Simulation summary

Formula & Symmetry & System & Theory & Remark & RPBE ΔE$_{ads}$(*N) [eV] \\
\hline
Sc$_2$RuZn$_3$ & R$\bar{3}$m & - & RPBE & - & -1.49 \\
Fe$_6$CoSi & P4/mmm & (100) surface & RPBE & - & -1.03 \\
SrMgSn & Pnma & (101) surface & RPBE & - & -0.22 \\
Ni$_8$ZnSi$_2$ & Immm & (123) surface & RPBE & - & -0.11 \\
Sc$_3$SiSe$_2$ & C2/c & - & RPBE & - & -0.52 \\
Ti$_6$HgTl & Pm$\bar{3}$ & (100) surface & RPBE & - & -3.28 \\
Ba2PtCu & P63/mmc & (0001) surface & RPBE & - & 0.28 \\
Mn3CuAl4 & Pmmm & (112) surface & RPBE & - & -0.49 \\
Ru$_5$Ir & P$\bar{6}$2m & (0001) surface & RPBE & - & -0.94 \\
Ru$_3$Os$_2$ZnSi$_4$ & P4/mmm & - & RPBE & −0.64 eV on another face & -0.33 \\
BaPt$_5$ & P6/mmm & (10$\bar{1}$0) surface & RPBE & - & 0.84 \\
Ti$_2$Ge & I4/mcm & slab: large & RPBE & −2.49 eV on another face & -2.97 \\
Sc$_5$GeS$_4$ & I4/m & - & RPBE & - & 0.27 \\
Cu$_5$Al$_6$ & Immm & - & RPBE & - & -0.11 \\
LiSr$_2$Ge$_2$ & P4/mbm & (201) surface & RPBE & - & -0.45 \\
Fe2Ga3 & P-3m1 & (11-20) surface & RPBE & - & 0.18 \\
Mn$_3$Ni$_5$ & Cmmm & (221) surface & RPBE & - & -0.26 \\
ThSbSe & P4/nmm & (001) surface & RPBE & - & 0.51 \\
HfTi$_4$N$_4$ & C2/m & - & RPBE & −2.22 eV and −3.10 eV on other faces & -2.76 \\
Sc$_3$Fe$_7$B$_2$ & R$\bar{3}$m & (0001) surface & RPBE & - & -1.36 \\
ZrTaN$_3$ & Pnma & (100) surface & RPBE & - & 1.59 \\
Ba4Ag3In & Pmm2 & (001) surface & RPBE & - & 0.17 \\
Zr$_4$In$_2$N & I4$_1$/amd & (001) surface & RPBE & - & -1.34 \\
Dy4SnTe3 & I4/mmm & (100) surface & RPBE & - & -0.26 \\